formula	system	functional	remark	vertical level above valence band of Si0.25Ge0.75 (charge -2 to -3) [eV]	relaxation energy after the vertical transition (charge -2 to -3) [eV]	vertical level above valence band of Si0.25Ge0.75 (charge -3 to -2) [eV]	relaxation energy after the vertical transition (charge -3 to -2) [eV]	mass-weighted displacement ΔQ between the charge states (-2/-3) [amu^½ Å]
Si-site vacancy close to the SiO₂/Si₀.₂₅Ge₀.₇₅(001) interface with relaxed Si₀.₂₅Ge₀.₇₅	at a depth of 8.0 Å in the Si₀.₂₅Ge₀.₇₅ from interface 1, with 3 Ge + 1 Si as nearest neighbors	HSE06	one site in one model; one charge is only metastable; includes a wider rearrangement of the stack; not converged with the cell's size; this method missed its lab check	0.99	0.15	0.74	0.10	2.8